formula & system & functional & remark & ¹H isotropic hyperfine coupling constant [MHz] & A$_{min}$(¹H) (hyperfine principal value of smallest magnitude) [MHz] & ¹H A-tensor principal value (middle by absolute value) [MHz] & A$_{max}$(¹H) (hyperfine principal value of largest magnitude) [MHz] \\
\hline
a-In–Ga–Zn–O with cation ratio In:Ga:Zn = 3:2:1 & H atom (neighbours Ga at 1.57 Å (which has 3 O), Zn at 1.93 Å (4 O); nearest O at 2.43 and 2.63 Å) at an O vacancy with one H 3.4 Å away (charge 0; as H on metal; the missing O was bonded to 1 Ga and 3 Zn; the metals nearest to the vacant site are Zn at 1.7 Å, Ga at 1.8 Å, Zn at 2.0 Å, In at 3.2 Å and Ga at 3.5 Å) & HSE06 on r²SCAN geometries & not checked against measurements; a learned potential made the glass; this form is never the stable one in HSE06 & 3.7 & 2.5 & 2.8 & 5.8 \\